First-principles data

Crystal & Case & Functional & Remark & Radial force constant k$_{r}$ between Cu and each of its 3 nearest P neighbours [eV/Å²] & Radial force constant k$_{r}$ between Cu and each of its 3 nearest In neighbours [eV/Å²] & k$_{stretch}$(Cu–P) for the 4th nearest P [eV/Å²] \\
\hline
zincblende InP & Cu$_{i}$ defect, charge +1 & r2SCAN & rough, as an atom is too loosely held to be harmonic & 2.2 & 1.9 & -0.2 \\